Simulation summary

Compound  Symmetry  Method  Remark  Result  measured
trigonal Al₂PAs  #156  PBEsol on HSE06 bands with spin–orbit coupling  -  hole mobility within the (001) plane at 300 K 327.0 cm²/Vs; c-axis hole mobility at 300 K 93.58 cm²/Vs; 300 K mobility of holes in the loading direction 93.58 cm²/Vs; average hole mobility perpendicular to the stress at 300 K 327.0 cm²/Vs  -
trigonal GaAl₂PAs₂  #156  PBEsol on HSE06 bands with spin–orbit coupling  -  hole mobility within the (001) plane at 300 K 493.3 cm²/Vs; c-axis hole mobility at 300 K 76.82 cm²/Vs; mean μ_p within the strained plane at T = 300 K 493.3 cm²/Vs; μ_h,⊥ (⊥ to strained plane, T = 300 K) 76.82 cm²/Vs  -
gamma-InSe  R3m  PBEsol on HSE06 bands with spin–orbit coupling  -  hole mobility within the (001) plane at 300 K 40.88 cm²/Vs; c-axis hole mobility at 300 K 297.1 cm²/Vs; 300 K mobility of holes in the loading direction 40.88 cm²/Vs; average hole mobility perpendicular to the stress at 300 K 169.0 cm²/Vs  InSe (phase not stated): hole mobility 5 cm²/(V s)
rhombohedral SnZnS₂ (tin zinc sulfide)  #160  PBEsol on HSE06 bands with spin–orbit coupling  -  hole mobility within the (001) plane at 300 K 15.96 cm²/Vs; c-axis hole mobility at 300 K 78.90 cm²/Vs; mean μ_p within the strained plane at T = 300 K 15.96 cm²/Vs; μ_h,⊥ (⊥ to strained plane, T = 300 K) 78.90 cm²/Vs  -
SnSi7  P-4m2  PBEsol on HSE06 bands with spin–orbit coupling  doubtful  hole mobility within the (001) plane at 300 K 2737 cm²/Vs; c-axis hole mobility at 300 K 2289 cm²/Vs; mean μ_p within the strained plane at T = 300 K 2737 cm²/Vs; μ_h,⊥ (⊥ to strained plane, T = 300 K) 2289 cm²/Vs  -
rhombohedral ScInN₂ (scandium indium nitride)  #160  PBEsol on HSE06 bands with spin–orbit coupling  -  hole mobility within the (001) plane at 300 K 39.33 cm²/Vs; c-axis hole mobility at 300 K 5.130 cm²/Vs; 300 K mobility of holes in the loading direction 5.130 cm²/Vs; average hole mobility perpendicular to the stress at 300 K 39.33 cm²/Vs  -
rhombohedral InGaAl₂N₄ (indium gallium aluminum nitride)  #160  PBEsol on HSE06 bands with spin–orbit coupling  -  hole mobility within the (001) plane at 300 K 37.31 cm²/Vs; c-axis hole mobility at 300 K 0.063 cm²/Vs; mean μ_p within the strained plane at T = 300 K 37.31 cm²/Vs; μ_h,⊥ (⊥ to strained plane, T = 300 K) 0.063 cm²/Vs  -
rhombohedral GaBP₂  #160  PBEsol on HSE06 bands with spin–orbit coupling  -  hole mobility within the (001) plane at 300 K 826.1 cm²/Vs; 300 K mobility of holes in the loading direction 826.1 cm²/Vs; average hole mobility perpendicular to the stress at 300 K 556.3 cm²/Vs  -